the gas-phase reaction Si(nPr)(NMe2)3 → SiH(NMe2)3 + propene
functional: ωB97M(2)//PBE0-D3(BJ)
remark: not checked against measurements
one-step activation enthalpy at 298 K: 339.5 kJ/mol

gas-phase ion-pair formation e⁻ + HfMeF2 → HfMeF⁺ + F⁻ + e⁻
functional: B2GP-PLYP-D3(BJ)//ωB97X-D3(BJ)
remark: not checked against measurements
0 K thermochemical threshold energy: 10.37 eV

In-Ga-Zn oxide (amorphous, 1:2:1 metal atomic ratio), O atom (bonded to 1 In, 2 Ga and 1 Zn; 2.93 Å from the defect) at interstitial H (charge -1; as H on metal; nearest metals Ga at 1.6 Å, Zn at 2.1 Å, Ga at 2.7 Å, Ga at 3.1 Å and Ga at 3.2 Å)
functional: r2SCAN meta-GGA
remark: such values missed their lab check; a learned potential made the glass; usually not the lowest form at this charge; includes a lasting rearrangement of the glass
¹⁷O C_Q: -2.69 MHz
quadrupolar asymmetry parameter ηQ: 0.49

Si(111) surface with each topmost Si atom bonded to one H atom, etch step (*Si)3Si• + CF3I(g) → (*Si)3SiI + CF3(g) (the dangling bond taking I from CF3I), A_cell = 1.15 nm²
functional: HSE06-D3(BJ)//r²SCAN+rVV10
remark: this method missed its lab check on barriers; a barrierless path may exist; semilocal DFT tends to lower or remove radicals' barriers
activation barrier relative to the adsorbed reactants: 0.41 eV
relative TS energy (separated reactants = 0): 0.01 eV
E(TS) − E(adsorbed products): 0.99 eV
ΔE_overall (maximum of later-state minus earlier-state energy, incl. desorption): 0.41 eV

gas-phase dissociative ionization e⁻ + RuMeF → RuMe⁺ + F + 2 e⁻
functional: B2GP-PLYP-D3(BJ)//ωB97X-D3(BJ)
remark: not checked against measurements; a ground state's spin is unsure
0 K thermochemical threshold energy: 11.96 eV

In-Ga-Zn oxide (amorphous, 2:1:1 metal atomic ratio), O atom (bonded to 2 In, 1 Ga and 1 Zn at 1.89 to 2.49 Å), defect-free, melt-quenched sample 7
functional: HSE06 on r²SCAN geometries
remark: such values missed their lab check; a learned potential made the glass
¹⁷O C_Q: 5.20 MHz

amorphous Al₂O₃ with 7.2×10¹⁴ OH/cm², reaction [C2H3O2]* + Mo(PhEt)2 → [C2H3O2]Mo(PhEt)* + PhEt (Mo(PhEt)2 = bis(ethylbenzene)molybdenum) at a full inhibitor layer of acetic acid (bound by AcOH + OH* → C2H3O2* + H2O; 5.4 per nm²), less one molecule per cell,, in-plane cell area 1.11 nm²
functional: r²SCAN+rVV10
remark: an unconfirmed saddle; one patch of a glass that a learned potential made; the reference layer relaxed to a lower form; the slab has a lower form
net Bader charge of the reacting O atom at the TS: -1.26 e
net Bader charge of the reacting Mo atom at the TS: 1.16 e

InGaZnO₄ (space group P2/m), fluorine in an interstitial position paired with fluorine in an interstitial position, ordered cations, ground-state configuration in each charge state
functional: DD-r²SCAN
remark: not checked against measurements
lowest eigenvalue of the elastic dipole tensor in charge state 0 (positive for lattice expansion): 14.8 eV
intermediate eigenvalue of the elastic dipole tensor in charge state 0 (positive for lattice expansion): 21.2 eV
maximum eigenvalue of the elastic dipole tensor Pij for q = 0 (positive = expansive): 29.9 eV

(0001)-oriented wurtzite AlN between shorted (001)-oriented aluminum electrodes, single-domain film of 8 cation layers, abrupt interfaces, fcc-Al coherently strained to the film
functional: PBEsol on r²SCAN+rVV10 geometries
remark: the same calculation in HSE06 missed its lab check; an electrode reconstructed
electron injection barrier at the electrode from which the polarization points away: 1.83 eV
electron Schottky barrier height with polarization pointing toward the interface: 1.85 eV
p-type Schottky barrier with polarisation pointing away from the interface: 2.39 eV
hole barrier height for polarization directed toward the interface: 2.38 eV

Rh (space group Fm-3m), self-supporting film (orientation (111), thickness 0.66 nm), slab of 3 atomic layers, ordered O adlayer (8 atoms/nm²) on the top surface
functional: RPBE on rescaled r²SCAN geometries
remark: functionals differ widely on its moments
highest atom-resolved magnetic moment: 0.24 Bohr magnetons
lowest site magnetic moment (largest moment taken as positive): 0.00 Bohr magnetons
net total of the atom-resolved magnetic moments (7-atom cell): 0.61 Bohr magnetons

interstitial H in a stack of amorphous Ta2O5 between TiN(001) electrodes, 5.7 Å from the electrode's outer plane at interface 1, in the amorphous Ta2O5, 8.6×10¹³ per cm²
functional: r2SCAN meta-GGA
remark: one site in one model
ΔN_Bader of the electrode due to the defect (positive for electrons gained): -0.25
net atomic charge of H from Bader analysis: -0.40 e
nearest-neighbor distance of the H atom, to Ta: 1.92 Å

tetragonal PbTiO3 (space group P4mm), As on O's site, on the 1b site with 1 Ti neighbours at a mean 1.76 Å
functional: DD-RSH-CAM
remark: an unsure finite-size correction; this method missed its lab check
(+5/+3) thermodynamic transition level above the valence band edge: 1.54 eV
(+5/+3) thermodynamic transition level below the conduction band edge: 2.34 eV

amorphous TiO₂ with 4.1×10¹⁴ OH/cm², reaction [C4H11O3P]* + Ru(tmm)(CO)3 → [C4H11O3P]Ru(tmm)(CO)2* + CO (Ru(tmm)(CO)3 = tricarbonyl(trimethylenemethane)ruthenium) at a full inhibitor layer of butylphosphonic acid (bound by BuPO3H2 + OH* → PC4H10O3* + H2O; 3.4 per nm²), in-plane cell area 1.46 nm²
functional: r²SCAN+rVV10
remark: not checked against measurements; an unconfirmed saddle; one patch of a glass that a learned potential made
ETS − E(separated reactants): 1.05 eV
activation energy from the adsorbed state: 1.78 eV

RhAl (space group Pm-3m), substitutional Rh on the Al sublattice paired with a single Al vacancy
functional: PBEsol + transition-state theory with r²SCAN vibrations
remark: the same calculation in r2SCAN missed its lab check on diffusion in compounds
log₁₀ of the defect's own diffusivity (cm²/s, not multiplied by defect concentration) at 300 °C: -20.2

gas-phase reaction SiH3(NsBu2) + H2O → SiH2(NsBu2)(OH) + H2
functional: r²SCAN-D4//PBE0-D3(BJ)
enthalpy change of the reaction at 298 K: -101.3 kJ/mol

the gas-phase dissociation ZnCl2(OMe2) → ZnCl(OMe2) + Cl
functional: B2GP-PLYP-D3(BJ)//ωB97X-D3(BJ)
remark: not checked against measurements
0 K bond dissociation energy: 4.59 eV